First-principles data

TiN(111) with a complete O monolayer at the would-be N positions and 1/3 ML of H bound to O, N atom (in C8H27HfN4; bonded to 2 C and Hf) of reacted Hf(NMe2)4 (turned into C8H27HfN4 (with H3 from the slab, on O)), surface coverage 0.62 nm⁻² by r2SCAN ΔSCF on r2SCAN+rVV10 geometries (remark: its lab check passed, but had no case like this; an idealized termination; other products may be lower; the hole is probably overscreened in this small cell; a charge-transfer final state, so the main line may lie higher) -> N 1s core-level binding energy relative to EF (calibrated against one experimental peak) 399.67 eV, N 1s binding energy shift relative to the substrate peak 2.45 eV, N 1s core-level shift from the substrate line (final-state part only) 1.76 eV